Computed values

Formula & Case & Functional & Remark & Result \\
\hline
F occupying the oxygen site in a-InGaZnO$_{4}$ cooled from the melt at 270 K/ps & at an O site originally bonded to Ga at 1.87 Å, Zn at 2.03 Å, Zn at 2.05 Å, In at 2.26 Å & DD-PBE0 & a learned potential made the glass; not checked against measurements; one site in one model; includes a lasting rearrangement of the glass & transition level below conduction band (+1/-1) -0.08 eV \\
two-atom system of uncharged Fe and Tl in free space & lowest electronic state found & scalar-relativistic r²SCAN & - & highest occupied orbital energy (0.35 Å apart) -2.21 eV; highest occupied orbital energy (0.4 Å apart) -2.55 eV; highest occupied orbital energy (0.45 Å apart) -3.29 eV; highest occupied orbital energy (0.5 Å apart) -4.82 eV; highest occupied orbital energy (0.6 Å apart) -5.17 eV; highest occupied orbital energy (0.7 Å apart) -4.76 eV \\
CH$_{2}$* → CH* + H* on the Si-terminated C54-TiSi$_{2}$(111) surface & - & harmonic transition-state theory on RPBE//rev-vdW-DF2 & - & log10 of the forward rate constant in s⁻¹ (200 °C) 7.2; log10 of the forward rate constant in s⁻¹ (300 °C) 8.2; log10 of the forward rate constant in s⁻¹ (400 °C) 9.0; log10 of the backward rate constant in s⁻¹ (300 °C, per site at unit coverages) 7.9 \\
dissociation of adsorbed CH$_{3}$OH into adsorbed CH$_{3}$O and H on Mo(110) with 2.3 preadsorbed Cp ligands per nm² & 1.75 nm² cell & harmonic transition-state theory on r²SCAN+rVV10//rev-vdW-DF2 & the same calculation in rev-vdW-DF2 missed its lab check on clean surfaces' barriers; the barrier may be too high, as the path starts above the reactants' lowest state; any barrier to entering the layer is left out & log10 of the reaction probability per collision from the gas (300 °C, if the layer doesn't block it) 0.0 \\
bare ($\bar{1}$11) surface of monoclinic HfO$_{2}$ & surface O atom (bonded to 2 Hf, and to Si of the adsorbate; 0.1 Å above the adsorbate-free surface's top heavy atom) beside the adsorbed product of the step SiMe3(NMe2) → SiMe3* + NMe2*, coverage 0.76 per nm² & r²SCAN on r²SCAN+rVV10 geometries & the product may have lower forms & Bader charge of O (ground state) -1.50 e; Bader charge of O (with the core hole, counting its charge) -0.89 e \\
HfCl$_{4}$ on the fluorinated (001) surface of monoclinic ZrO$_{2}$ carrying 7.5 bridging F atoms per nm² & coverage 0.93 per nm², intact & HSE06-D3//r²SCAN+rVV10 & not checked against measurements & adsorption energy (negative if bound) -2.60 eV \\
gas-phase dissociative electron attachment e⁻ + AlBr3(PMe3) → AlBr3⁻ + PMe3 & - & r²SCAN-D4//ωB97X-D3(BJ) & not checked against measurements & thermochemical threshold energy at 0 K -0.01 eV \\
CH$_{3}$CHCH$_{2}$ + O → CH$_{2}$CHCH$_{2}$ + OH reaction with all species adsorbed on Cu(111) & - & harmonic transition-state theory on optB88-vdW//rev-vdW-DF2 & the same calculation in rev-vdW-DF2 missed its lab check on barriers & log10 of the backward rate constant in s⁻¹ (300 °C, per site at unit coverages) 7.8 \\
SiO$_{2}$(101) (α-cristobalite, single SiOH: 4.9 nm⁻²) & C atom (in C3H7ClSi; bonded to 3 H and C) of the adsorbed product of the step O-Si(nPr)Cl2* + H → O-Si(nPr)Cl* + HCl (earlier: Si(nPr)Cl3 binds at O-H and loses Cl as HCl), coverage 0.61 per nm² & r²SCAN ΔSCF on r²SCAN+rVV10 geometries & its lab check passed, but had no case like this; the product may have lower forms & core-level C 1s binding energy (from the vacuum level of the adsorbate-free surface, calibrated to one measured line) 290.12 eV \\
clean ruthenium (0001) surface & reaction Hf(NMe2)4 → C8H23HfN4* + H* (by C-H scission; Hf(NMe2)4 = tetrakis(dimethylamido)hafnium) at a full inhibitor layer of CF3COOH (bound by CF3COOH → C2O2F3* + ½ H2; 6.3 per nm²), less one molecule per cell,, 1.57 nm² cell & r²SCAN+rVV10 & - & reacting C-H distance at the transition state 1.63 Å; reacting H-Ru distance at the transition state 1.77 Å; reacting C-Ru distance at the transition state 2.94 Å \\
AlAs & silicon atom occupying an arsenic lattice site (Si$_{As}$), charge -1, no free-carrier scattering, 1e20 defects/cm³ & PBEsol (partly with r²SCAN force constants) + T-matrix and Boltzmann transport & the same calculation in r2SCAN missed its lab check on dopants that give free carriers; the defect's scattering is probably a little low & mean phonon-defect scattering rate (0.5 THz) 0.010 ns⁻¹; mean phonon-defect scattering rate (1 THz) 0.17 ns⁻¹; mean phonon-defect scattering rate (1.5 THz) 0.92 ns⁻¹; mean phonon-defect scattering rate (2 THz) 3.7 ns⁻¹; mean phonon-defect scattering rate (3 THz) 22 ns⁻¹; mean phonon-defect scattering rate (4 THz) 32 ns⁻¹ \\
Y,Ga-codoped polar orthorhombic (Pca2_1) Hf$_{0.5}$Zr$_{0.5}$O$_{2}$ with Y on 6.25% and Ga on 6.25% of the cation sites and compensating vacancies on 3.12% of the O sites & stress-free, one quasi-random Hf14Zr14Y2Ga2O62 cell, uniform polarization reversal with the polar and spacer layers swapping roles & PBEsol & not checked against measurements & switching barrier 47.4 meV per formula unit; energy of the reversed state relative to the start, with the dopants left in place 41.5 meV per formula unit; spontaneous polarization (half the charge switched along c) 39.3 μC/cm² \\